Calculations on an O vacancy with added 2 H near the interface of amorphous Al2O3 on SnO(001) (z = 1.1 Å into amorphous Al₂O₃, with z = 0 at interface 1) with r²SCAN+rVV10 (remark: one site in one model; not checked against measurements) yield a binding energy (positive if bound) relative to 2 separate atoms of interstitial H 4.9 Å into the amorphous Al2O3 (Fermi level at the VBM of SnO) of 0.75 eV, a binding energy (positive if bound) relative to 2 separate atoms of interstitial H 4.9 Å into the amorphous Al2O3 (Fermi level at mid-gap of SnO) of 0.75 eV and a binding energy (positive if bound) relative to 2 separate atoms of interstitial H 4.9 Å into the amorphous Al2O3 (Fermi level at the CBM of SnO) of 0.75 eV.